DFT results

aqueous cleavage of the Sb-O bond of Sb(OH)2-OSb(OH)2 (a cluster model of the native oxide of a III-V compound of Sb) by F⁻, 3 extra explicit H2O, [etchant] = 1 M, associative pathway by ωB97M-V/SMD//B3LYP-D4 (remark: this method missed its lab check; no saddle was found, so a constrained structure stands in for it; in ωB97M-V/SMD it lies below a neighboring minimum, so is no barrier from that side) → Gibbs energy of the fourth transition state relative to the separated reactants (Sb-O breaks, 25 °C) 53.7 kJ/mol
the aqueous cleavage of the Si-N bond of Si(NH2)3-N(CH3)SiH3 (a cluster model of SiCN) by water (helped by H3PO4), 3 further explicit waters, etchant at 1 mol/L, associative path by ωB97M-V/C-PCM//B3LYP-D4 (remark: this method missed its lab check) → Gibbs energy of the fourth transition state relative to the separated reactants (Si-O forms, 25 °C) 16.9 kJ/mol, Gibbs energy of the fourth intermediate relative to the separated reactants (adduct, 25 °C) -8.1 kJ/mol, Gibbs energy of the fifth intermediate relative to the separated reactants (adduct, 25 °C) -85.2 kJ/mol, Gibbs energy of the sixth transition state relative to the separated reactants (Si-O breaks, 25 °C) 0.8 kJ/mol, Gibbs energy of the sixth intermediate relative to the separated reactants (adduct, 25 °C) -16.7 kJ/mol, Gibbs energy of the seventh intermediate relative to the separated reactants (adduct, 25 °C) -49.1 kJ/mol
the aqueous cleavage of the Si-O bond of Si(OH)2F-OSiH3 (a cluster model of SiO2) by water (helped by H3PO4), 3 further explicit waters, etchant at 1 mol/L, associative path by r2SCAN-D4/SMD//B3LYP-D4 (remark: this method missed its lab check) → Gibbs energy of the fourth transition state relative to the separated reactants (Si-O breaks, 25 °C) 45.6 kJ/mol, Gibbs energy of the product complex relative to the separated reactants (25 °C) 17.6 kJ/mol
Si nitride Si-N scission by H3PO4 (Si(NH2)2F-NHSiH3 cluster, aqueous phase), 4 extra explicit H2O, [etchant] = 1 M, associative pathway by ωB97M-V/SMD//B3LYP-D4 (remark: this method missed its lab check; in ωB97M-V/SMD it lies below a neighboring minimum, so is no barrier from that side) → Gibbs energy of the fourth transition state relative to the separated reactants (H transfer, 25 °C) -61.2 kJ/mol
Si–Si bond cleavage by water in the presence of aqueous ethylenediamine in the Si model cluster Si(OH)3-SiH3, 3 extra explicit H2O, [etchant] = 1 M, associative pathway by ωB97M-V/SMD//B3LYP-D4 (remark: this method missed its lab check) → Gibbs energy of the fourth transition state relative to the separated reactants (H transfer, 25 °C) 12.2 kJ/mol, Gibbs energy of the product complex relative to the separated reactants (25 °C) -110.4 kJ/mol
aqueous reaction in which water, with help from H3PO4, splits the Si-N bond of SiH2(NH2)-NHSiH3 (a molecular model of polysilazane or H-rich nitride), 3 extra explicit H2O, [etchant] = 1 M, associative pathway by ωB97M-V/C-PCM//B3LYP-D4 (remark: this method missed its lab check; in ωB97M-V/SMD it lies below a neighboring minimum, so is no barrier from that side) → Gibbs energy of the fourth transition state relative to the separated reactants (H transfer, 25 °C) -28.7 kJ/mol
OH⁻-mediated Si–N bond breaking in the SiF3-NHSiH3 cluster model of silicon nitride in water, 3 extra explicit H2O, [etchant] = 1 M, associative pathway by DLPNO-CCSD(T)/CBS//B3LYP-D4 plus ωB97M-V/SMD solvation (remark: this method missed its lab check) → Gibbs energy of the fourth transition state relative to the separated reactants (Si-N breaks, 25 °C) -37.2 kJ/mol, Gibbs energy of the product complex relative to the separated reactants (25 °C) -91.3 kJ/mol
H2SO4-assisted hydrolysis of the Si–N bond in the silicon nitride cluster model Si(NHSiH3)3-NH2 in aqueous solution, microsolvated by 3 additional H2O, c(preassociated etchant) = 1 mol/L, associative path by ωB97M-V/SMD//B3LYP-D4 (remark: this method missed its lab check) → Gibbs energy of the fourth transition state relative to the separated reactants (Si-N breaks, 25 °C) -9.3 kJ/mol, Gibbs energy of the product complex relative to the separated reactants (25 °C) -79.2 kJ/mol